We ran optB88-vdW on Ti5Ru3 in P4/mmm and found that its DOS near EF (about ±0.2 eV) is 0.710 states/eV per atom.

We ran DFT-r2SCAN on NiZn₂O₃ in P3̄m1 (remark: doubtful) and found that its direction-averaged hole mass mh (harmonic mean) is 0.961 m_e.